Computed values

formula	theory	remark	result
SiH$_3$OC(CH$_3$)(CHC(CH$_3$)(O)) on Cu(111)	rev-vdW-DF2	this method missed its lab check; a lower, chelated state may have been missed; some starts fell apart, so it may be short-lived	ΔE$_{ads}$ (negative for stable adsorption) -0.69 eV; E$_f$ (vs. CH$_4$(g), H$_2$O(g), SiH$_4$(g), H$_2$(g)) 4.45 eV
MoOCl$_4$ + CO → MoCl$_4$ + CO$_2$ (O transfer, gas phase)	ωB97M-V//ωB97X-D3(BJ)	this method missed its lab check on activation energies; a far lower saddle may exist	enthalpy barrier at 298 K with respect to the free reactants on the triplet potential energy surface 226.5 kJ/mol